According to EAM (force field), CoAu5 (space group P4/mmm) (-0.75% biaxial strain in the (001) plane) has an average volume per atom of 15.9 Å^3/atom. At the r2SCAN level, CaMg2S3 (space group C2/m) shows an average volume per atom of 19.4 Å^3/atom.